DFT results

Within HISS, SrLa2Te2F4 (#139) (remark: without LO-TO splitting) is found to have a highest-frequency Γ mode without LO–TO splitting of 366 cm-1.